| Compound | Space group | System | Functional | Electron affinity (EA) [eV] | experiment |
|---|---|---|---|---|---|
| (100) TlNa3Cs2O4 surface | P21/c, #14 | outermost layer Na, subsurface Na and 2 Cs, from the bulk band edges | r²SCAN | 1.32 | - |
| (110) NbCuO3 surface | C2/m, #12 | outermost layer O, subsurface O and Cu, from the bulk band edges | r²SCAN | 4.57 | - |
| (001) HgCs3Cl5 surface | Pnma, #62 | outermost layer Cl, subsurface Cl and 2 Cs, from the bulk band edges | r2SCAN+rVV10 | 3.78 | - |
| K6MnS4 | P63mc | (11-20) surface, ending in K over KS, from the bulk band edges | r2SCAN+rVV10 | 0.57 | - |
| La2NiMnO6 | P21/c | (111) surface, ending in 2 O over 2 O and O, from the bulk band edges | HSE06 | 3.88 | - |
| Li3LaAs2 | P-3m1 | (01-11) surface, ending in half a plane of Li over Li and As, from the bulk band edges | r²SCAN | 2.65 | - |
| (010) ZrO2 surface | Pca21, #29 | outermost layer O, subsurface Zr, O and O, from the bulk band edges | r²SCAN | 3.24 | ZrO2 (phase not stated): electron affinity = 2.4 eV |
| (011) Sr2GeO4 surface | P21/c, #14 | outermost layer O, subsurface O, O and Ge, from the bulk band edges | r²SCAN | 2.06 | - |
| C26H36Cd2N2S6 | P-1 | (001) surface, ending in S (out of CS) over H, CdH2 (out of CdCH6), C, 2 C, C, HS, 2 C, 2 C, HS, H, C, 2 C, C, CdCH6, H, CS and CNH2, from the bulk band edges | HSE06 | 1.90 | - |
| (11-1) Sn3P4O14 surface | P21/c, #14 | outermost layer O, subsurface SnO, P and SnO, from the bulk band edges | r²SCAN | 3.13 | - |
| tarapacaite (CrK2O4) | - | (001) face, outermost layer K, subsurface 2 O, from the bulk band edges | r²SCAN | 2.48 | - |
| (11-20) TaInMg2O6 surface | R3, #146 | outermost layer 2 O, subsurface O, from the bulk band edges | HSE06 | 2.83 | - |
| orthorhombic YFeO3 | Pnma | (001) surface, ending in 2 O over O, from the bulk band edges | r2SCAN+U | 3.21 | - |
| (1-10) Rb2UO2Cl4·2H2O surface | P-1, #2 | outermost layer O, subsurface H, from the bulk band edges | HSE06 | 3.65 | - |
| LaCuS2 | P21/c | (11-1) surface, ending in S over Cu, from the bulk band edges | HSE06 | 3.27 | - |
| (100) ordered Ga0.25Al0.75As surface | P-43m, #215 | outermost layer Ga (out of GaAl), subsurface 2 As, from the bulk band edges | r²SCAN | 3.73 | - |
| (100) Bi3AsSe3 surface | P21/m, #11 | outermost layer Se, subsurface Bi, from the bulk band edges | r2SCAN+rVV10 | 4.58 | - |
| C6H5K2NaO7 | P-1 | (001) surface, ending in H over O, from the bulk band edges | HSE06 | 0.01 | - |
| (0001) epsilon-GaTe surface | - | outermost layer Te, subsurface Ga, from the bulk band edges | r2SCAN+rVV10 | 3.96 | - |
| (100) Nb8BaO14 surface | Pbam, #55 | outermost layer 3 O, subsurface O, from the bulk band edges | HSE06 | 5.22 | - |
| (100) mullite-type Mn2LaO5 surface | - | outermost layer LaO2, subsurface MnO2, from the bulk band edges | HSE06 | 2.78 | - |
| (11-20) RbIO3 surface | R3m, #160 | outermost layer O, subsurface RbIO, from the bulk band edges | HSE06 | 2.70 | - |
| (111) V4Ag2SrO12 surface | P4/nbm, #125 | outermost layer 2 O (out of 3 O), subsurface half a plane of Ag, 2 O, O (out of 3 O) and 4 V, from the bulk band edges | HSE06 | 4.35 | - |
| natrotantite (Ta4Na2O11) | - | (10-14) face, outermost layer 2 O, subsurface Ta2O, from the bulk band edges | r²SCAN | 3.82 | - |